{"compound": "D022 trinickel aluminide", "method": "r²SCAN", "V/N [Å3/atom]": 11.0}
{"compound": "hafnium titanate", "space_group": "No. 13", "method": "PET-OMat-S (machine-learned potential)", "V/N [Å3/atom]": 12.9}
{"compound": "cesium aluminum selenide (CsAlSe3)", "space_group": "No. 9", "system": "-0.8% biaxial strain in the (001) plane", "method": "AM05", "V/N [Å3/atom]": 33.7}
{"compound": "rubidium yttrium scandium sulfide (Rb2YScS4)", "space_group": "No. 10", "method": "r²SCAN", "V/N [Å3/atom]": 25.9}